Simulation summary

compound & symmetry & case & method & remark & result \\
\hline
ZrTa2Rh9 & P-3m1 & +2% uniaxial strain along [11-20] & HSE03 & - & volume 14.6 Å³ per atom \\
Mn3Pt2 & #123 & -1% uniaxial strain parallel to [100] & PET-OMat-S (machine-learned potential) & not the ground state & volume 14.5 Å³ per atom \\
ZnInGaSe3Te & P1 & - & SOGGA & doubtful: it includes the strain energy of another functional's geometry & energy of formation -0.47 eV per atom \\
Hf6ScInN2 & #38 & - & PET-OMAD-S (machine-learned potential) & - & bulk modulus 120 GPa \\
ZnGa2S2Te2 & #5 & - & DFT-PBEsol & - & hole mass (harmonic mean over directions) 0.229 m_e; shear modulus (Hill average) 23.52 GPa; Young's modulus (Hill average) 59.28 GPa; Poisson's ratio (Hill average) 0.260; longitudinal speed of sound in a polycrystal 3.831 km/s \\
KGaSn & #194 & - & DFT-PBEsol & doubtful: the smearing may have much effect on the result; without LO-TO splitting & top optical phonon 207 cm⁻¹ \\
Be3ZnO4 & #121 & - & PET-MAD-S 1.6 (machine-learned potential) & - & volume 7.9 Å³ per atom \\
In4BAs2PSb2 & Cm & - & MACE-MPA-0 (machine-learned potential) & without LO-TO splitting & top optical phonon 446 cm⁻¹ \\